Simulation summary

O-deficient monoclinic Hf0.25Zr0.75O2 (P21/c) with 3.12% of O sites vacant and uncompensated, relaxed lattice parameters and positions (zero stress), one Zr24Hf8O62 SQS, no configurational averaging / r²SCAN+rVV10 / mean Born effective charge of Hf 5.36 e / mean Born effective charge of Zr 5.10 e / mean Born effective charge of O -2.67 e
TiI4* + AlH2* ⟶ AlH2I* + TiI3* step at the Al-terminated γ-TiAl (110) slab / harmonic transition-state theory on rev-vdW-DF2 (remark: this method missed its lab check on barriers; an adsorbed state has a lower form, perhaps behind a barrier; the path may rise further; only an estimate, as no saddle converged) / log10 of the forward rate constant in s⁻¹ (200 °C, per site at unit coverages) 12.3 / log10 of the forward rate constant in s⁻¹ (300 °C, per site at unit coverages) 12.3 / log10 of the forward rate constant in s⁻¹ (400 °C, per site at unit coverages) 12.3
ZrO2 (polar orthorhombic Pca2₁) doped with Mn on 9.38% of the cation sublattice and charge-balanced by vacancies on 4.69% of O sites, zero stress, one Zr29Mn3O61 SQS supercell, best unconstrained minimum-energy path found for switching 32 f.u. / r²SCAN+rVV10 (remark: a more distorted form of the stress-free polar phase is lower) / volume per cation site (at the transition state) 33.78 Å³ / calculated band gap (at the transition state) 1.75 eV
the aqueous reaction HF + Sn(OH)3(OGa(OH)2(H2O)) → Ga(OH)3(H2O) + SnF(OH)3, undissociated molecules at 1 mol/L in pure water, no explicit solvent / DLPNO-CCSD(T)/CBS//B3LYP-D4 plus ωB97M-V/SMD solvation (remark: checked against only a few measurements; the continuum hydrates HF too weakly) / Gibbs energy of reaction at 25 °C -21.6 kJ/mol
ZrTiTe4 [P2/m], r2SCAN structure, axes b < c < a / LAK + Boltzmann transport with a constant mean free path (remark: not checked against measurements; without dispersion, so weakly bound layers or chains may lie too far apart) / transverse orbital magnetoresistance Δρ/ρ (averaged over three axes, with field times mean free path at 100 T nm) 3.9 % / transverse orbital magnetoresistance Δρ/ρ (averaged over three axes, with field times mean free path at 1000 T nm) 95 % / longitudinal orbital magnetoresistance Δρ/ρ (averaged over three axes, with field times mean free path at 100 T nm) 1.9 % / longitudinal orbital magnetoresistance Δρ/ρ (averaged over three axes, with field times mean free path at 1000 T nm) 22 %
amorphous InGaZnO4 with 6.9 OH groups per square nanometer, reaction O-SiH3* + H2O → O-SiH2(OH)* + H2 (co-reactant's ligand exchange; following O-H* + SiH3(NiPr2) → O-SiH3* + HNiPr2; the grafted Si is bonded to one O of the surface), cell cross-section 1.16 nm² parallel to the surface / r²SCAN+rVV10 (remark: this method missed its lab check on barriers; a higher saddle may lie on the way; one patch of a glass that a learned potential made; the barrier may be largely the molecule's release from another site) / activation barrier (from the adsorbed state) 1.44 eV / transition-state energy (relative to the separated reactants) 0.31 eV / reverse barrier (from the adsorbed products) 1.70 eV
free-standing (111) slab of polar orthorhombic (Pca21) Hf0.5Zr0.5O2 with 5 cation layers, polarized along c, alternating planes of hafnium and zirconium, F⁻ attached to the positive face and fluorine substituted for oxygen on the negative face, 2 of each per 45 Å² / r²SCAN+rVV10 (remark: not checked against measurements; it may have no barrier to the lower form; only metastable) / spacing between cation layers 1 and 2 (counted from the polarization's positive face) 2.928 Å / spacing between cation layers 2 and 3 (counted from the polarization's positive face) 2.873 Å / spacing between cation layers 3 and 4 (counted from the polarization's positive face) 2.900 Å / spacing between cation layers 4 and 5 (counted from the polarization's positive face) 3.003 Å
gas-phase dissociative electron attachment e⁻ + SnMe2(NH2)2 → SnMe2(NH2) + NH2⁻ / CCSD(T)//ωB97X-D3(BJ) (remark: not checked against measurements) / thermochemical threshold energy at 0 K 2.56 eV
ferroelectric LiNbO3 [R3c], C on Nb's site / r²SCAN with HSE06 band edges (remark: this method missed its lab check) / highest stable charge 3 e / lowest stable charge -1 e
gaseous TiCl4(NCMe), name: (acetonitrile)tetrachlorotitanium / ωB97M-V//ωB97X-D3(BJ) / change in the cation's energy on relaxing from the neutral's geometry -1.08 eV / change in the anion's energy on relaxing from the neutral's geometry (the anion is in loosely held pieces) -1.00 eV
Sc-doped monoclinic Hf0.5Zr0.5O2 (P21/c) with Sc on 6.25% of cation sites and charge-compensating vacancies on 1.56% of O sites, polar-phase (001) in-plane lattice, ε_∥ = -1%, this phase in its lowest-energy epitaxial orientation, single quasirandom Hf15Zr15Sc2O63 supercell / r²SCAN+rVV10 / mean Born effective charge of Sc 3.90 e / mean Born effective charge of Hf 5.15 e / mean Born effective charge of Zr 5.24 e / mean Born effective charge of O -2.60 e
gas-phase reaction BCl2(OEt) → BHCl2 + MeCHO / CCSD(T)//PBE0-D3(BJ) (remark: not checked against measurements) / reaction enthalpy at 298 K 200.0 kJ/mol